NaPt3O4 [No. 223]; DFT (r2SCAN); compression modulus 220 GPa
LaPd2ZnAl [No. 119]; DFT (r2SCAN); La 5d projected DOS at the Fermi level (states/eV per La atom) 0.75; La 4f projected DOS at the Fermi level (states/eV per La atom) 0.11; Pd 4d projected DOS at the Fermi level (states/eV per Pd atom) 0.18; Zn 3d projected DOS at the Fermi level (states/eV per Zn atom) 0.008; Al 3p projected DOS at the Fermi level (states/eV per Al atom) 0.62
ScGeSe3 [No. 36]; r2SCAN+rVV10 (remark: elastically unstable); stiffness coefficient c44 -5.4 GPa; stiffness coefficient c55 34.9 GPa; stiffness coefficient c66 4.6 GPa
Hf2ZrSe [Cmcm]; DFT (r2SCAN); D(EF) 0.48 per eV per atom
SrAl2O4 [No. 178]; DFT (r2SCAN); stiffness coefficient c11 172 GPa; stiffness coefficient c12 82.5 GPa; stiffness coefficient c13 54.8 GPa; stiffness coefficient c33 146 GPa; stiffness coefficient c44 43.4 GPa
ordered ScSe0.5S0.5 [No. 166]; DFT (r2SCAN); wavelength of the reflectance dip 420 nm; dip reflectance 9 %
BiAuSe2 [No. 166]; r2SCAN + SOC; r²SCAN bandgap including SOC 0.37 eV
Hf2Ni2Ir4B [No. 139]; DFT (r2SCAN); mean atoms-in-molecules (AIM) basin volume for Hf 11.6 Å³; mean atoms-in-molecules (AIM) basin volume for Ni 11.3 Å³; mean atoms-in-molecules (AIM) basin volume for Ir 18.1 Å³; mean atoms-in-molecules (AIM) basin volume for B 5.6 Å³